According to PBEsol on HSE06 geometries, Zr on the La site in hexagonal lanthanum sesquioxide (charge 0, spin 1/2, about Cs symmetry, nucleus: La with 7 O at 2.36 to 2.69 Å, 4.02 Å from the atom with the most spin, mean of 2 alike) (remark: hardly checked against measurements for such a metal; this charge is never the stable one; the isotropic part lacks core polarization) has an isotropic part of the ¹³⁹La hyperfine tensor of 12.8 MHz and a ¹³⁹La dipolar hyperfine term A_dip (A∥ = A_iso + 2A_dip) of 0.58 MHz.